When an S atom (bonded to H and C) of gaseous tert-butanethiol (tBuSH) (gas phase, single molecule) is calculated with CCSD(T) with a fixed core hole on r²SCAN+rVV10 geometries, the S 2p3/2 chemical shift referenced to the sulfur atom bonded to 2 H in the free H2S molecule is -1.31 eV.
We ran PBEsol ΔSCF on r²SCAN+rVV10 geometries on an S atom (bonded to O of the surface) of adsorbed atomic S on a-HfO2 with OH coverage of 6.7 nm⁻² (0.84 nm⁻² coverage) (remark: not checked against measurements; one small patch, and a learned potential made the glass; a bond of the surface opens) and found that its S 2p3/2 chemical shift referenced to the sulfur atom bonded to 2 H in the free H2S molecule is -2.89 eV.
When an S atom (in CH3O3S; bonded to 3 O and C) of reacted MeSO3H (split into CH3O3S (on Ti) and H (on O)) on hydroxylated (001) face of anatase-phase TiO2 bearing 4.7 terminal OH groups per square nanometer (0.78 nm⁻² coverage) is calculated with r²SCAN ΔSCF on r²SCAN+rVV10 geometries (remark: not checked against measurements; the real surface's full reconstruction is left out; other products may be lower), the ΔEB(S 2p3/2) relative to gas-phase MeSO3H (S bound to 3 O and C) is -0.67 eV, the initial-state part of the S 2p3/2 shift (relative to S bonded to 3 O and C in gaseous MeSO3H) is 0.92 eV and the final-state (screening) part of the S 2p3/2 shift (relative to S bonded to 3 O and C in gaseous MeSO3H) is -1.59 eV.